DFT results

- Ag2PdSn [P3m1], at 8 GPa: DFT (r2SCAN) lattice parameter along the a axis 3.001 angstrom, c-axis lattice parameter 26.75 angstrom, crystal density 10.52 g/cc, average nearest-neighbor distance ⟨dNN⟩ 2.765 angstrom, Pd-site bond distance averaged over the first neighbor shell 2.848 angstrom
- Sn2C3Si3 [Cm], uniaxial [001] strain of +0.75%: DFT (LDA) density of states N(E) averaged over approximately EF ± 0.2 eV 0.146 states/eV per atom, strain energy Es 0.698 meV/atom, σ_uniaxial (tensile > 0) 1.531 GPa
- In3GaSe3S, sheet, +1.5% biaxial strain in its plane: hybrid DFT (HSE06) computed direct gap Eg,dir 2.122 eV
- HfWO5 [Pm], shear strain of +3.6% between the [010] and [001] directions: AM05 effective mass of electrons 0.67 m0